With PET-OMAD-S (machine-learned potential), we obtain for ordered Na2Se0.25S0.75 (No. 221) a ΔH_f of -1.06 eV atom⁻¹.